Computed values

At the binary-encounter-Bethe (BEB) theory on G0W0 levels//ωB97X-D3(BJ) level, gaseous Ag(MeCp) (name: (methylcyclopentadienyl)silver) (remark: not checked against measurements) shows a total ionisation cross section σ_ion for 8 eV electrons of 0.363 Å², a total ionisation cross section σ_ion for 10 eV electrons of 1.48 Å², a total ionisation cross section σ_ion for 12 eV electrons of 2.58 Å², a total ionisation cross section σ_ion for 15 eV electrons of 5.36 Å², a total ionisation cross section σ_ion for 20 eV electrons of 10.1 Å² and a total ionisation cross section σ_ion for 30 eV electrons of 16.6 Å². At the r²SCAN+rVV10//rev-vdW-DF2 level, Ru(dmbd)(CO)3 adsorbed on Al-terminated RuAl(100) precovered with 1.2 dmbd per nm² (1.61 nm² cell, dmbd: 2,3-dimethylbutadiene) (remark: the same calculation in rev-vdW-DF2 missed its lab check on clean surfaces) shows an adsorption energy ΔE_ads (exothermic negative) of -1.32 eV. According to r2SCAN meta-GGA, Pd_Ga in monoclinic Ga2O3 (defect with net charge +1 on a six-coordinate (octahedral) Ga site) has an off-centre shift of palladium relative to the lattice site of 0.08 Å. According to harmonic transition-state theory on RPBE//rev-vdW-DF2, the surface reaction NH_ad → H_ad + N_ad on Ir(211) in the presence of 9.1 coadsorbed NH per nm² (1.09 nm² of surface per periodic cell) (remark: the barrier may be too high, as the path starts above the reactants' lowest state; the layer rearranges into a higher form than its reference, and a lower one may exist) has a log10 k_fwd (s⁻¹) at 200 °C of 1.3, a log10 k_fwd (s⁻¹) at 300 °C of 3.5 and a log10 k_fwd (s⁻¹) at 400 °C of 5.0. At the HSE06 hybrid DFT level, the Be_Al–Ti_Al center in AlN (charge-state-specific ground-state geometry) (remark: its two charges lie on unlike sites or axes; not checked against measurements) shows a Fermi level above EV at which the stable charge state changes between +1 and 0, for a hydrostatic volume change of -1.5% of 0.345 eV, a Fermi level above EV at which the stable charge state changes between +1 and 0, for a hydrostatic volume change of +1.5% of 0.463 eV, a (+1/0) charge transition level above the VBM at -2% biaxial strain in the (001) plane of 0.512 eV, a (+1/0) charge transition level above the VBM at +2% biaxial strain in the (001) plane of 0.265 eV, a thermodynamic transition level (+1/0) relative to the valence band maximum, uniaxial stress along [100] giving -1% strain, energetically preferred orientation of 0.428 eV and a thermodynamic transition level (+1/0) relative to the valence band maximum, uniaxial stress along [100] giving +1% strain, energetically preferred orientation of 0.374 eV. According to PBEsol on r²SCAN+rVV10 geometries, a Pca21 HfO2(001) capacitor with VO2-terminated SrVO3(001) electrodes under short-circuit boundary conditions (t = 8 cation planes, cubic perovskite SrVO3 electrode adopting the film lattice, abrupt interfaces, monodomain, P counted from cubic fluorite) (remark: the same calculation in r2SCAN+rVV10 missed its lab check; the electrode is strained by up to 7.2%; an electrode reconstructed; sensitive to spin; includes any change in the interface's bonding) has a change in the interfacial barrier EC − EF on ferroelectric switching (P away from minus toward the electrode) of -0.82 eV. At the HSE06-D3(BJ) level, the band of the Si-O stretch of OH bonded to Si (mixed with the antisymmetric Si-O stretch of OH bonded to Si; bend of OH bonded to Si; the higher in wavenumber of 2 such; one mode per cell) on OH-terminated amorphous SiO2 (4.1 OH nm⁻²) (cell covering 1.5 square nanometres) (remark: not checked against measurements; one small patch, and a learned potential made the glass) shows a per-cell infrared absorption intensity for light polarized normal to the surface of 5.2 km/mol. According to rev-vdW-DF2//r²SCAN+rVV10, the reaction O-InEt2* + H2O → O-InEt(OH)* + C2H6 (co-reactant's ligand exchange; following O-H* + InEt3 → O-InEt2* + C2H6; the grafted In is bonded to two O of the surface) on a-InGaZnO4 at a surface coverage of 6.9 OH/nm² (calculated in a cell of 1.16 square nanometers) (remark: not checked against measurements; one patch of a glass that a learned potential made; other bonds change too) has a reaction energy with reactants and products at infinite separation of -0.48 eV, a ΔE_rxn from separated reactants to products still adsorbed on the surface of -0.75 eV and a desorption energy of the gas-phase product of 0.27 eV. At the r²SCAN with semicore states level, an In atom (bonded to 6 O at 2.12 to 2.31 Å) in non-crystalline In–Ga–Zn oxide with [In]:[Ga]:[Zn] = 2:1:3 (quenched structure 4, no defects) (remark: such values missed their lab check, which had only other elements; a learned potential made the glass; the sign means little, as η is near 1) shows a ¹¹⁵In quadrupolar coupling constant C_Q of 188 MHz. At the HSE06 hybrid DFT level, the Al_Mg–V_Mg center in MgO (charge +1, spin 1, about C2v symmetry, nucleus: O with 5 Mg at 2.02 to 2.06 Å, 3.05 Å from the atom with the most spin, mean of 2 alike) shows a p-orbital spin population in the atom's PAW sphere of 0.052 electrons. According to r²SCAN+rVV10//rev-vdW-DF2, CH3OH* dissociating to CH3* + OH* on Si/Ti-terminated C54 TiSi2(131) in the a < b < c axis convention (remark: not checked against measurements) has a reaction energy with each species adsorbed separately of -1.30 eV. At the RPBE//rev-vdW-DF2 level, MoO2Br2 on O-precovered Mo(321) (10.8 O/nm²) (1.11 nm² of surface per periodic cell) (remark: the same calculation in rev-vdW-DF2 missed its lab check on clean surfaces; the layer rearranges into a higher form than its reference, and a lower one may exist; an adsorbed state may be short-lived; it may split as it lands) shows an adsorption energy penalty vs. the clean surface (positive = weaker binding) of 3.35 eV. At the HSE06 hybrid DFT level, the Ag_Zn–Sn_Zn center in ZnO (charge +2, spin 1/2, about C1 symmetry, nucleus: Zn with 4 O at 1.94 to 2.00 Å, 3.05 Å from the atom with the most spin) shows a Voronoi spin population of the atom of 0.009 electrons, a net s-electron spin within the atom's projector augmented-wave sphere of -0.002 electrons, a p-orbital spin population in the atom's PAW sphere of -0.001 electrons and an atomic d spin population ρd (PAW sphere) of 0.010 electrons. At the r²SCAN+rVV10 level, the etch step CF4(g) → CF3 (on 1 O) + F (on 1 Sn) (CF4 breaking its C-F bond) on clean (110) face of SnO2 in the tetragonal rutile structure (computational cell spanning 1.29 nm² in the surface plane) (remark: sensitive to the slab's thickness) shows a zero-point energy correction to the barrier relative to the adsorbed reactant of -0.03 eV, a ZPE(TS) − ZPE(separated reactants) of -0.01 eV, a ZPE correction to the reactant adsorption energy of 0.02 eV and a ZPE correction to ΔE_rxn (product relative to separated reactants) of 0.02 eV. According to HSE06 hybrid DFT, a Zn atom (bonded to 4 O at 1.89 to 2.10 Å; 1.3 Å from the defect's centre; 2.1 Å into the amorphous InGa3Zn2O8 from the interface) at a Ga vacancy with added H (charge -2; 1.6 Å into the amorphous InGa3Zn2O8 from the interface) in a stack of bilayer of a-Al2O3 on top of a-InGa3Zn2O8 (remark: one small model of the interface; includes a wider rearrangement of the stack; atoms move off their sites) has a ground-state intrinsic atomic orbital (IAO) charge on the zinc atom of 1.53 e. At the r²SCAN on r²SCAN+rVV10 geometries level, intact adsorbed SiF2 on (2×2)-O/Ru(0001) (0.25 ML, hcp hollow) (θ = 0.99 nm⁻²) (remark: a bond of the surface opens) shows a work function after adsorption of 5.80 eV. According to r²SCAN with a full core hole, an O atom (neighbours In at 2.04 Å (which has 4 O), In at 2.05 Å (6 O), In at 2.10 Å (5 O)) in non-crystalline In–Ga–Zn oxide with [In]:[Ga]:[Zn] = 3:1:1 (quenched structure 6, no defects, broadening of 1 eV, energy axis shifted so the ZnO peak matches experiment) (remark: such values missed their lab check; a learned potential made the glass) has a leading-edge position of the O K-edge XAS at σ_abs = 0.25 Mb of 531.74 eV, a centre of gravity of the oxygen K-edge X-ray absorption spectrum over 528–548 eV of 538.32 eV, a photon energy of the 1st of 3 absorption maxima at the oxygen K edge of 533.3 eV, a photon energy of O K-edge absorption peak 2 of 3 of 538.0 eV and an O K-edge absorption peak energy (3rd of 3 peaks) of 547.1 eV. At the r²SCAN+rVV10 level, a surface Si atom (bonded to Si and 2 Ge, and to Si of the adsorbate; level with the adsorbate-free surface's top heavy atom) beside the adsorbed product of the step Si-H* + SiH(NMe2)3 → Si-SiH(NMe2)2* + HNMe2 on hydrogen-passivated Si0.5Ge0.5(100)-2×1 surface (one H on each dimer atom) (θ = 0.82 nm⁻²) (remark: one random arrangement of the alloy; the product may have lower forms) shows a Si–Si bond length of 2.37 Å, a shortest Si–Ge bond of 2.40 Å, a largest bond length d(Si–Ge) of 2.46 Å and a Si–Si_ads bond length of 2.35 Å. According to DLPNO-CCSD(T)/CBS//B3LYP-D4 plus ωB97M-V/SMD solvation with no outer waters, the reaction [TaO(OH)3(H2O)2] + C6H15NO3 ⇌ [Ta(C6H12NO3)(OH)2] + 4 H2O in aqueous solution (ligand, in any protonation state: triethanolamine) (remark: not checked against measurements, and ωB97M-V/SMD's mean absolute error on binding constants is 9.3 log units) has a log K at 25 °C of 14.0. At the binary-encounter-Bethe (BEB) theory on G0W0 levels//ωB97X-D3(BJ) level, gaseous SiFClBr2 (name: dibromochlorofluorosilane) (remark: not checked against measurements) shows a total ionisation cross section σ_ion for 12 eV electrons of 0.158 Å², a total ionisation cross section σ_ion for 15 eV electrons of 1.96 Å², a total ionisation cross section σ_ion for 20 eV electrons of 5.41 Å², a total ionisation cross section σ_ion for 30 eV electrons of 10.1 Å², a total ionisation cross section σ_ion for 50 eV electrons of 13.9 Å² and a total ionisation cross section σ_ion for 70 eV electrons of 14.5 Å². According to HSE06 on r²SCAN geometries, an O atom (bonded to 2 Ga and 2 Zn; 2.45 Å from the defect) at an O vacancy (charge +2; the missing O was bonded to 4 Ga; nearest metals Ga at 2.0 Å, Ga at 2.1 Å, Ga at 2.3 Å, Ga at 2.4 Å and Ga at 3.6 Å) in amorphous Ga-Zn oxide (Ga:Zn = 5:1) (remark: such values missed their lab check; a learned potential made the glass; the sign means little, as η is near 1) has a ¹⁷O QCC (C_Q) of 3.86 MHz. According to r²SCAN+rVV10, HCl/4H-SiC(11-20) at 11.2 HCl nm⁻², from the clean surface (simulation cell with a 1.07 nm² cross-section parallel to the surface) (remark: a rebuilt layer, which a real surface needn't reach) has a mean Bader charge before modification of surface C bonded to 1 H of the added atoms of -2.79 e, a final-state mean Bader charge of surface carbon bonded to 1 added H of -2.24 e, an initial mean bond distance to back-bonded Si neighbors, intact bonds, for surface C that takes up 1 added H of 1.818 Å and a mean C–Si back-bond length after modification, intact back bonds of surface C bonded to 1 added H of 1.858 Å. At the r²SCAN molecular dynamics level, the recoil ejection of AlF from the surface of fluorinated α-Al2O3(0001), with 15.3 bridging F per nm², then modified (O replaced by 2 F: 4.4 per nm²) (kick along the outward normal to the group AlF as a whole with ligands that it shared with its neighbours, which has 5 Al-F and 1 F-Al bonds to the surface and whose Al lies 1.17 Å below the highest atom, 1.37 nm² cell at 0 K, one trajectory after a recoil of 10.09 eV, the departing fragment being the kicked atoms with any ligands that hung on them, less any that have broken away) shows a Δz(t = 109.63 fs) of the outgoing fragment of 3.54 Å, a Δz(t = 137.94 fs) of the outgoing fragment of 4.02 Å and a Δz(t = 173.94 fs) of the outgoing fragment of 4.52 Å. At the RPBE on r²SCAN geometries level, substitutional Y on the Nb site in amorphous NbN (arithmetic mean over sites) (remark: not checked against measurements; a learned potential made the glass; sites were chosen for an easy hop of the host's atom) shows a binding energy with an adjacent niobium vacancy, positive when binding is favorable of 0.40 eV, an energy barrier for hopping into an adjacent Nb vacancy of 0.58 eV and a ΔQ relative to Nb self-diffusion (ΔEm − Eb, vacancy mechanism, Eb > 0 for attraction) of -1.26 eV. At the r²SCAN+rVV10 level, AlEt3 adsorbed on fluorinated bixbyite Y2O3(111), with 3.1 bridging F per nm² (adsorbed as the whole molecule, 0.52 per square nanometre) shows an E_def,surf of 0.34 eV, an E_def(adsorbate) of 0.72 eV, an interaction energy of the deformed adsorbate and surface of -3.79 eV and a nonlocal correlation contribution to the adsorption energy (dispersion) of -0.59 eV. At the TASK on r²SCAN geometries level, Ia-3 In2O3 containing 1.9×10²¹ Pb atoms/cm³ in place of 6.25% of the In atoms (charge-neutral periodic doping, site bonded to 6 oxygen atoms, cell fixed to the undoped r2SCAN lattice, dopant site symmetry 2, no spin-orbit interaction) (remark: not checked against measurements; another form is close in energy, and other methods may prefer it; its carriers are neither clearly free nor bound) shows a ΔEV on doping (host-core aligned) of -0.023 eV, an unfolded spectral weight of the valence band maximum of 99 %, a fraction of the valence band edge state on lead of 0.7 % and a minority-minus-majority spin splitting of the valence band maximum (VBM) of 0.046 eV. According to LAK ΔSCF on r²SCAN geometries, an In atom (with a share of the trapped electrons; neighbours O at 2.22, 2.31, 2.32 and 2.45 Å; nearest metal In at 2.84 Å; 3.53 Å from the defect) at interstitial H (charge -1; as a hydroxyl; nearest metals Zn at 2.7 Å, In at 2.7 Å, In at 3.1 Å, Zn at 3.2 Å and Ga at 3.3 Å) in amorphous In-Ga-Zn oxide (In:Ga:Zn = 1:4:1) (remark: not checked against measurements; a learned potential made the glass; metals trap two of the electrons, and in HSE06 such forms are almost never as stable as charge +1; without the cell's charged background, about 0.2 eV higher per unit of positive charge) has an In 3d XPS binding energy shift vs. the mean over In atoms in the defect-free film of -0.06 eV. At the r2SCAN meta-GGA level, an O atom (bonded to 3 In and 1 Ga; 3.73 Å from the defect) at an O vacancy (charge +2; the missing O was bonded to 1 In and 2 Ga; nearest metals Ga at 2.1 Å, In at 2.2 Å, Ga at 2.6 Å, Ga at 2.8 Å and In at 3.6 Å) in amorphous In-Ga mixed oxide with a molar In-to-Ga ratio of 2:1 (remark: not checked against measurements; a learned potential made the glass; includes a lasting rearrangement of the glass; without the cell's charged background, about 0.2 eV higher per unit of positive charge; with the core hole its sign may differ) shows an initial-state O 1s core-level binding energy shift relative to the O average in the defect-free film of -0.02 eV and an initial-state O 1s core-level binding energy shift relative to the same atom in the defect-free structure of 0.29 eV. According to LAK on r²SCAN geometries, an O atom (bonded to 4 In; 3.91 Å from the defect) at interstitial H (charge -1; as H on metal; nearest metals In at 1.7 Å, Ga at 2.7 Å, In at 2.8 Å, Ga at 2.8 Å and Ga at 3.4 Å) in amorphous In-Ga mixed oxide with a molar In-to-Ga ratio of 1:1 (remark: such values missed their lab check; a learned potential made the glass; usually not the lowest form at this charge) has a ¹⁷O QCC (C_Q) of -2.39 MHz. According to r²SCAN+rVV10, 1H-WSe2 monolayer (free-standing) with two nearest-possible Se vacancies on opposite faces, plus one B atom (in the landing configuration) has a highest harmonic vibrational frequency of the guest (sheet fixed) of 740 cm^-1, a 2nd highest harmonic vibrational frequency of the guest (sheet fixed) of 506 cm^-1 and a 3rd highest guest harmonic frequency in the rigid-membrane approximation of 468 cm^-1. At the rev-vdW-DF2 level, an ordered monolayer of the thiol C12H26S (R-SH → RS* + ½ H2, R = dodecyl) on bare Ti(0001) (3.85 molecules per nm², 2 per cell) (remark: this kind of calculation missed its lab check; r2SCAN+rVV10's magnetism here may be an artefact; such tilts were far too large; without spin, though the layer may be magnetic) shows an average tail tilt angle from the surface normal of 50.5 deg. At the r²SCAN ΔSCF on r²SCAN+rVV10 geometries level, an F atom (bonded to In of the surface) of the adsorbed product of the step WF6 → WF5* + F* on InP(110) (clean surface) (θ = 0.68 nm⁻²) (remark: its lab check passed, but had no case like this; the product may have lower forms) shows a F 1s binding energy (referenced to the vacuum level of the adsorbate-free surface, calibrated to one measured line) of 687.45 eV.